[r2SCAN] PdAu3Ag5Sn3 in P3m1, #156: average DOS within approximately ±0.4 eV of the Fermi level = 0.325 states/eV per atom
[HSE06] Ta2MoAlN2 in P4/nmm, #129, Zn substitutional on Al, on 1 of 8 sublattice sites: average DOS within approximately ±0.4 eV of the Fermi level = 0.222 states/eV per atom
[r2SCAN] Ti3VWC5 in R3m, #160: average DOS within approximately ±0.4 eV of the Fermi level = 0.350 states/eV per atom
[r2SCAN] L11 PtCu, Mo substitutional on Pt, on 1 of 16 sublattice sites: average DOS within approximately ±0.4 eV of the Fermi level = 0.528 states/eV per atom
[v2-sregTM] Pt2In3 in P-3m1, Cr substituting for In (6-fold site), 1 in 18: average DOS within approximately ±0.4 eV of the Fermi level = 0.292 states/eV per atom, spin polarisation near the Fermi level = 15.03 %, cell spin magnetic moment = 4.018 μ_B, highest spin moment of any atom = 3.558 μ_B
[AM05] RhPt3Zn4 in P4/mmm, #123: average DOS within approximately ±0.4 eV of the Fermi level = 0.260 states/eV per atom
[SCAN+rVV10] Ca4Ga2Al in R-3m, #166, neutral Ga interstitial, 28 atoms per supercell: average DOS within approximately ±0.4 eV of the Fermi level = 0.573 states/eV per atom
[HSE06] D022 tantalum trialuminide, Zn substitutional on Ta, on 1 of 9 sublattice sites: average DOS within approximately ±0.4 eV of the Fermi level = 0.169 states/eV per atom
[r2SCAN] ScPt2Zn3 in P6/mmm, Hf substituting for Sc, 1 in 6: average DOS within approximately ±0.4 eV of the Fermi level = 0.455 states/eV per atom
[PBEsol] LaPd4Ag2 in I4/mmm, #139, Cu substitutional on Ag, on 1 of 8 sublattice sites: average DOS within approximately ±0.4 eV of the Fermi level = 0.406 states/eV per atom
[PBEsol] Zr9Mo4O3 in P63/mmc, Ta substituting for Zr (14-fold site), 1 in 18: average DOS within approximately ±0.4 eV of the Fermi level = 0.691 states/eV per atom
[r2SCAN-L] Ti2RhPtCu2Al2 in P-4m2, #115: average DOS within approximately ±0.4 eV of the Fermi level = 0.554 states/eV per atom
[MS1] Sc5Si2Te in Fmmm, #69, neutral Te-on-Sc antisite defect (9-fold site), 32 atoms per supercell: average DOS within approximately ±0.4 eV of the Fermi level = 0.981 states/eV per atom
[PBEsol] Ba2CaBiO6 in R-3, #148, neutral Ba vacancy, 30 atoms per supercell: average DOS within approximately ±0.4 eV of the Fermi level = 0.983 states/eV per atom
[HSE06] ScInTiZnN in Pmmm, #47: average DOS within approximately ±0.4 eV of the Fermi level = 0.418 states/eV per atom
[PBEsol] Sn2Si4CGe5 in R3: average DOS within approximately ±0.4 eV of the Fermi level = 0.170 states/eV per atom, VRH shear modulus G = 42.05 GPa, VRH Young's modulus = 106.5 GPa, elastic stiffness constant C11 = 127.8 GPa, elastic stiffness constant C12 = 48.86 GPa, elastic stiffness constant C13 = 39.99 GPa
[r2SCAN] Li2SrAg2P2 in R-3m, #166, S substitutional on P, on 1 of 8 sublattice sites: average DOS within approximately ±0.4 eV of the Fermi level = 0.137 states/eV per atom
[r2SCAN] Hf2Mn3Ga in R-3m, Zr substituting for Hf, 1 in 8: average DOS within approximately ±0.4 eV of the Fermi level = 0.940 states/eV per atom
[HSE12] CaCoPdGe2 in I-4m2, #119, neutral Ge-on-Pd antisite defect, 25 atoms per supercell: average DOS within approximately ±0.4 eV of the Fermi level = 0.280 states/eV per atom, spin polarisation near the Fermi level = 4.01 %, cell spin magnetic moment = 9.14 μ_B, highest spin moment of any atom = 1.920 μ_B
[r2SCAN] Cu6InSi in Pmm2, #25, neutral In vacancy, 32 atoms per supercell: average DOS within approximately ±0.4 eV of the Fermi level = 0.302 states/eV per atom
[r2SCAN+SOC] Sr2Pd3CuSb4 in P-4m2, #115, Bi substitutional on Sb (site 3 of 3), on 1 of 16 sublattice sites: average DOS within approximately ±0.4 eV of the Fermi level = 0.381 states/eV per atom
[vdW-DF3-opt1] Rb2NaHgF6 in I4/m, Ba substituting for Rb, 1 in 6: average DOS within approximately ±0.4 eV of the Fermi level = 0.463 states/eV per atom
[r2SCAN+SOC] Ta7Nb9 in Pm-3m, #221, neutral Ta vacancy (site 2 of 3), 32 atoms per supercell: average DOS within approximately ±0.4 eV of the Fermi level = 1.174 states/eV per atom
[HSE06] BaRu2BP in I4mm, neutral B interstitial, 25-atom cell: average DOS within approximately ±0.4 eV of the Fermi level = 0.336 states/eV per atom
[rev-vdW-DF2] Ti2Rh4Ni2B in I4/mmm, #139, vanadium substitutional on Ti, on 1 of 8 sublattice sites: average DOS within approximately ±0.4 eV of the Fermi level = 0.597 states/eV per atom
[PBEsol] NaCl-type scandium monosulfide: average DOS within approximately ±0.4 eV of the Fermi level = 0.509 states/eV per atom
[HSE06] WRu2Zn in Fm-3m, #225: average DOS within approximately ±0.4 eV of the Fermi level = 0.075 states/eV per atom
[r2SCAN] NiPt2I9 in P321: average DOS within approximately ±0.4 eV of the Fermi level = 0.520 states/eV per atom, spin polarisation near the Fermi level = -29.00 %, highest spin moment of any atom = 1.156 μ_B
[r2SCAN+D3(BJ)] TaMo3S4Se4 in P1, #1, As substitutional on Se (site 3 of 4), on 1 of 8 sublattice sites: average DOS within approximately ±0.4 eV of the Fermi level = 0.409 states/eV per atom
[MS-B86bl] Ti3TaWC5 in R3m, neutral Ta vacancy, 40-atom cell: average DOS within approximately ±0.4 eV of the Fermi level = 0.259 states/eV per atom
[HSE06] Sr2Rh2Ga3 in C2/m, #12, Ru substitutional on Rh, on 1 of 8 sublattice sites (remark: doubtful: the cells may differ in a second way, such as a distortion that only some of them made, so their differences needn't come from the stated change): average DOS within approximately ±0.4 eV of the Fermi level = 0.322 states/eV per atom
[r2SCAN] Y2NbIr4Si3 in P-4m2, #115: average DOS within approximately ±0.4 eV of the Fermi level = 0.550 states/eV per atom